vdW-DF2 run on Ba3Ti2MnO9 (P-3m1, #164), neutral Li interstitial defect, 45-atom cell, chemical potentials of the pure elements (remark: doubtful: it includes the strain energy of another functional's geometry) finished: defect formation energy = 1.06 eV
HSE06 hybrid DFT run on CsCuC2 (P42/mmc, #131), neutral Cu monovacancy, 32-atom cell, chemical potentials of the pure elements (remark: doubtful: it includes the strain energy of another functional's geometry) finished: defect formation energy = 3.95 eV
r2SCAN meta-GGA run on bis(hydrazine)manganese(II) chloride (C2/m, #12), neutral Mn on the Cl site, 30-atom cell, chemical potentials of the pure elements finished: defect formation energy = 6.74 eV
r2SCAN meta-GGA run on ThZrTiO6 (Cm, #8), neutral Th monovacancy, 36-atom cell, chemical potentials of the pure elements finished: defect formation energy = 19.29 eV
r2SCAN meta-GGA run on Rb2KMnF6 (I4/m, #87), neutral Rb monovacancy, 30-atom cell, chemical potentials of the pure elements finished: defect formation energy = 3.89 eV
HSE06 hybrid DFT run on Ir3PtGe4 (Pm, #6), neutral Ir monovacancy (site 1 of 3), 32-atom cell, chemical potentials of the pure elements (remark: doubtful: it includes the strain energy of another functional's geometry) finished: defect formation energy = 1.17 eV
HSE06+D3(BJ) run on Zr2WMoS8 (Pm, #6), neutral S monovacancy (site 6 of 8), 24-atom cell, chemical potentials of the pure elements (remark: doubtful: it includes the strain energy of another functional's geometry) finished: defect formation energy = 2.67 eV
DFT (PBEsol) run on Ir3InAl2 (P4/mmm, #123), neutral Ir monovacancy (8-fold site), 24-atom cell, chemical potentials of the pure elements finished: defect formation energy = 1.81 eV
HSE06 hybrid DFT run on HBiSe2O6, neutral Se monovacancy (site 1 of 2) in a sheet, 30-atom cell, chemical potentials of the pure elements finished: defect formation energy = 3.44 eV
rev-vdW-DF2 run on Hf3Rh4In (R-3m, #166), neutral Hf monovacancy (8-fold site), 32-atom cell, chemical potentials of the pure elements (remark: doubtful: it includes the strain energy of another functional's geometry) finished: defect formation energy = 2.86 eV
r2SCAN meta-GGA run on Pt2Ge (I4/mmm), neutral O interstitial, 24-atom cell, Ge-rich finished: defect formation energy = 0.89 eV
r2SCAN+D3(BJ) run on RbZn4P3 (R-3m), neutral P vacancy (4-fold site), 32-atom cell, from the pure elements (remark: doubtful: it includes the strain energy of another functional's geometry) finished: defect formation energy = 2.37 eV